crystal	space group	theory	average DOS within approximately ±0.2 eV of the Fermi level [states/eV per atom]	⟨v_F⟩ [10⁵ m/s]
TeO2Se	P4/mmm	SCAN	0.751	3.828